| Crystal | Space group | System | Functional | Remark | Result |
|---|---|---|---|---|---|
| monoclinic ZrO2 | P21/c | carbon substituting for oxygen, charge +2, spin 1, on the O site with 3 Zr at a mean 2.09 Å, about C1 symmetry, nucleus: Zr with 6 O at 2.03 to 2.32 Å and 1 C at 2.44 Å, 2.44 Å from the atom with the most spin | HSE06 | this charge is never the stable one; the ground state is unsure | net f spin on the atom (in its PAW sphere) 0.002 electrons |
| an adlayer of CN on Cu(111) | - | 0.9 nm² cell | RPBE//rev-vdW-DF2 | at best metastable in rev-vdW-DF2 | mean formation energy per adsorbate (11.1 per nm², against CH4(g), NH3(g) and H2(g)) 4.00 eV; mean formation energy per adsorbate (13.3 per nm², against CH4(g), NH3(g) and H2(g)) 4.45 eV |
| NiAl | Pm-3m | fluorine displaced off-center from the nickel lattice site | RPBE + defect scattering theory | not checked against measurements | residual resistivity in the dilute limit 10.2 μΩ cm per at.% |
| clean (100)-oriented TiN surface | - | I atom (bonded to C, and to Ti of the surface) of intact adsorbed EtI, surface coverage 0.86 nm⁻² | PBEsol ΔSCF on r2SCAN+rVV10 geometries | not checked against measurements | core-level I 3d5/2 binding-energy shift (relative to I bonded to C in gaseous EtI, after adding the adsorbate-free surface's work function) -2.74 eV |